DFT results

crystal; symmetry; case; theory; remark; surface energy γ [J m-2]
ZrPd2Cu(100) surface; #59; 4.6 Å thick; HISS+SOC; doubtful: it includes the strain energy of another functional's geometry; 1.54
La2Cu2Ga(101) surface; #127; 7.0 Å thick; HSE06; doubtful: it includes the strain energy of another functional's geometry; 0.96
Mg3Au2In(110) surface; #26; 11.9 Å thick; r2SCAN; -; 1.04
PdZnIn4; P4/mmm; (101) surface, 7.4 Å film; PET-OMat-S (machine-learned potential); -; 0.47
SrMgZn2Ge2(11-20) surface; #164; 4.3 Å thick; HSE06; doubtful: it includes the strain energy of another functional's geometry; 0.71
In4GaAs3Sb2(11-20) surface; #160; 4.4 Å thick; r2SCAN+rVV10+SOC; doubtful: it includes the strain energy of another functional's geometry; 0.48
RbCrSe2(11-20) surface; #160; 5.7 Å thick; SCAN+rVV10; doubtful: it includes the strain energy of another functional's geometry; 0.71
Pd2Al(001) surface; #62; 7.8 Å thick; PET-OMAD-S (machine-learned potential); -; 1.83
Pt3Ga; I4/mcm; (101) surface, 9.0 Å film; PBEsol; -; 1.79
Ru2Co; P-6m2; (11-20) surface, 7.9 Å film; r2SCAN+rVV10; doubtful: it includes the strain energy of another functional's geometry; 3.26
Pd2Au3In8(010) surface; #65; 13.0 Å thick; LDA; -; 1.20
Co5InAl4; P4/mmm; (110) surface, 4.0 Å film; PBEsol; -; 2.18
Sc2VC2; C2/c; (010) surface, 14.5 Å film; r2SCAN; -; 2.21
Mg8Au3Bi2(010) surface; #65; 14.6 Å thick; WC; doubtful: it includes the strain energy of another functional's geometry; 0.69
WRuNi2(100) surface; #119; 5.5 Å thick; PBEsol; -; 3.26
Cr5MnRh6; Cmmm; (010) surface, 16.9 Å film; SevenNet-l3i5 (machine-learned potential); not the ground state; 1.92
InGa3P2As2(010) surface; #8; 8.0 Å thick; r2SCAN; -; 0.73
Ti2InAl; P4/mmm; (110) surface, 6.1 Å film; MACE-MPA-0 (machine-learned potential); -; 1.41
Pb4SnSe5; Immm; (100) surface, 6.4 Å film; GAM; doubtful: it includes the strain energy of another functional's geometry; 0.41
SrCa2Cu9(100) surface; #12; 4.2 Å thick; r2SCAN+D3(BJ); -; 1.27
ZrSbSe(100) surface; #71; 7.5 Å thick; HSE06; doubtful: it includes the strain energy of another functional's geometry; 1.14
Sc3NiZn2; Cmmm; (010) surface, 6.9 Å film; optB88-vdW; -; 1.71
Al4Si(101) surface; #87; 13.5 Å thick; r2SCAN; -; 1.02
LaAu3Ge(010) surface; #8; 13.0 Å thick; HSE06; doubtful: it includes the strain energy of another functional's geometry; 0.95
IrSnSe(100) surface; #14; 11.8 Å thick; PBEsol; -; 1.21
Sc4RhPd2Ag(10-10) surface; #166; 6.7 Å thick; SevenNet-0 (machine-learned potential); -; 1.07
TiW2(100) surface; #139; 11.0 Å thick; r2SCAN+SOC; -; 3.33
CoPd2; Immm; (001) surface, 16.2 Å film; r2SCAN; -; 1.72
Tb2Mo3Si4(010) surface; #14; 3.4 Å thick; PET-OMat-S (machine-learned potential); -; 1.89
Hf3ZrN3(11-20) surface; #160; 6.4 Å thick; r2SCAN; -; 2.51
Cs2AgAuTe2(11-20) surface; #187; 9.5 Å thick; PBEsol; -; 0.25
Zr6Ru5Pd(001) surface; #71; 6.9 Å thick; PBEsol; -; 2.25